Calculated properties

AlMg3Ba2 (R-3m, No. 166), neutral Al-site vacancy, 24-atom simulation cell, with respect to the elemental phases
functional: PBEsol
formation energy: 0.94 eV

Pt7Ge (Fm-3m, No. 225), neutral Ge-site vacancy, 32-atom simulation cell, Pt-rich chemical potentials
functional: HSE06
remark: doubtful: it includes the strain energy of another functional's geometry
formation energy: 0.47 eV

Cd5MgS2Te4 (Cm, No. 8)
functional: GW (G₀W₀@r²SCAN)
calculated width of the largest electronic gap close to E_F: 1.154 eV
calculated E_gap (HOMO-LUMO): 1.154 eV

2H-BaNiO3 (P63/mmc)
functional: HISS+SOC
elastic stiffness c44: 3.93 GPa
Poisson's ratio from the Hill-averaged bulk and shear moduli: 0.374